First-principles data

[r2SCAN] trigonal HfSe3Te3Zr2 [P3m1, trigonal]: density of states within about 0.4 eV of the Fermi energy = 0.205 states/eV per atom
[r2SCAN] Sc3P [Pnma]: density of states within about 0.4 eV of the Fermi energy = 0.902 states/eV per atom
[optB86b-vdW] tetragonal AgMg5Rh [P4/mmm, tetragonal], Ni-on-Rh substitution, 1/4 substitution: density of states within about 0.4 eV of the Fermi energy = 0.426 states/eV per atom
[SG4] orthorhombic CuO2Sr: density of states within about 0.4 eV of the Fermi energy = 0.180 states/eV per atom
[r2SCAN+rVV10] orthorhombic Nb5Si3 [Fmmm, orthorhombic]: density of states within about 0.4 eV of the Fermi energy = 0.382 states/eV per atom
[r2SCAN] orthorhombic Fe5MnSn2 [Amm2, orthorhombic]: density of states within about 0.4 eV of the Fermi energy = 0.589 states/eV per atom, spin polarization near E_F = -25.00 %, highest spin magnetic moment among all atomic sites = 3.060 μ_B
[HSE12] NbMo2CrN4 [P3m1]: density of states within about 0.4 eV of the Fermi energy = 0.343 states/eV per atom
[r2SCAN+SOC] TiMoAl4 [I-4m2], neutral Mo vacancy, 48-atom cell: density of states within about 0.4 eV of the Fermi energy = 0.510 states/eV per atom